Simulation summary

Q: What does PBEsol give for the Si supercell with 1 N and 2 Si inserted (structure 457599)?
A: The energy from the start is 1.00 eV.